Simulation summary

formula, symmetry, system, method, remark, result
Cd6Zn2S2AsSe5, P3m1, far pair, GAM, doubtful: it includes the strain energy of another functional's geometry, interaction energy of the pair (negative for attraction) 0.009 eV
Ta2W4PS9Se2, "P1, triclinic", far pair, r2SCAN+D3(BJ), -, lattice constant a 9.100 Å; lattice constant b 9.121 Å; lattice constant c 10.16 Å; shortest distance between the two P atoms 5.631 Å
WMoC2, "Imm2, orthorhombic", -, HSE06, -, density of states within about 0.4 eV of the Fermi level 0.136 states/eV per atom
CoNi2Ga3, P4/mmm, "Pt substituting for Co, 1 in 4", r2SCAN, -, substitution energy -0.93 eV